{"compound": "rhombohedral BiSbTe3", "space_group": "R3m", "system": "neutral Sb vacancy defect, 35-atom cell, chemical potentials of the pure elements", "method": "PET-MAD-S 1.6+D3(BJ) (machine-learned potential)", "formation enthalpy [eV]": 1.33}
{"compound": "chalcopyrite magnesium silicon nitride", "space_group": "I-42d", "system": "neutral Si vacancy defect, 32-atom cell, chemical potentials of the pure elements", "method": "PBE+D4", "remark": "doubtful: it includes the strain energy of another functional's geometry", "formation enthalpy [eV]": 11.43}
{"compound": "GeSi5N8", "space_group": "I-4", "system": "neutral N vacancy (next to 3 Si), 28-atom cell, from the pure elements", "method": "PBE+D3", "remark": "doubtful: it includes the strain energy of another functional's geometry", "formation enthalpy [eV]": 5.27}
{"compound": "Ga4AlAs5", "space_group": "Imm2", "system": "neutral As vacancy (next to 1 Al and 3 Ga), 30-atom cell, from the pure elements", "method": "TPSS", "remark": "doubtful: it includes the strain energy of another functional's geometry", "formation enthalpy [eV]": 3.30}
{"compound": "tetragonal ordered Hf0.25Zr0.75O2", "space_group": "I-42m", "system": "neutral Zr vacancy defect (site 1 of 2), 24-atom cell, chemical potentials of the pure elements", "method": "PET-OMat-S (machine-learned potential)", "formation enthalpy [eV]": 15.96}
{"compound": "orthorhombic ordered Sn0.25Ge0.125Si0.625", "space_group": "Cmm2", "system": "neutral Sn vacancy defect, 32-atom cell, chemical potentials of the pure elements", "method": "PBEsol", "formation enthalpy [eV]": 2.19}
{"compound": "orthorhombic Si5C", "space_group": "Imm2", "system": "neutral C vacancy defect, supercell of 30 atoms, under silicon-rich conditions", "method": "PET-MAD-S 1.6 (machine-learned potential)", "formation enthalpy [eV]": 2.41}
{"compound": "trigonal ordered Si0.5Ge0.5", "space_group": "P3m1", "system": "neutral Si vacancy defect (site 1 of 4), supercell of 32 atoms, under silicon-rich conditions", "method": "PBEsol", "remark": "doubtful: it includes the strain energy of another functional's geometry", "formation enthalpy [eV]": 2.50}
{"compound": "trigonal HfSnSSe3", "space_group": "P3m1", "system": "neutral Hf vacancy defect, 24-atom cell, chemical potentials of the pure elements", "method": "r2SCAN+D3(BJ)", "formation enthalpy [eV]": 8.05}
{"compound": "SnGeO4", "space_group": "Cmmm", "system": "neutral Sn-on-Ge antisite, 24-atom cell, from the pure elements", "method": "SevenNet-l3i5 (machine-learned potential)", "formation enthalpy [eV]": -0.07}
{"compound": "Ge5SiN8", "space_group": "Pm", "system": "neutral N vacancy (site 7 of 8), 28-atom cell, from the pure elements", "method": "PBE", "remark": "doubtful: it includes the strain energy of another functional's geometry", "formation enthalpy [eV]": 2.00}
{"compound": "hexagonal MoSeTe", "space_group": "P-6m2", "system": "neutral Se-on-Mo antisite defect (next to 6 Se), 24-atom cell, chemical potentials of the pure elements", "method": "LDA", "remark": "doubtful: it includes the strain energy of another functional's geometry", "formation enthalpy [eV]": 4.23}
{"compound": "rock salt silver bromide", "system": "neutral Ag vacancy defect, supercell of 32 atoms, under silver-rich conditions", "method": "PET-OMat-S (machine-learned potential)", "formation enthalpy [eV]": 0.00}
{"compound": "tetragonal KBa4Sb3O", "space_group": "I4/mcm", "system": "neutral O vacancy defect, 36-atom cell, chemical potentials of the pure elements", "method": "PBE", "formation enthalpy [eV]": 5.28}
{"compound": "monoclinic ordered Cd0.8Zn0.2S0.4Te0.6", "space_group": "Cm", "system": "neutral Cd vacancy defect (next to 1 S and 3 Te), 30-atom cell, chemical potentials of the pure elements", "method": "PBE", "formation enthalpy [eV]": 2.18}
{"compound": "trigonal Zn3SSe2", "space_group": "P3m1", "system": "neutral Cu interstitial defect, 24-atom cell, chemical potentials of the pure elements", "method": "rev-vdW-DF2", "remark": "doubtful: it includes the strain energy of another functional's geometry", "formation enthalpy [eV]": 2.43}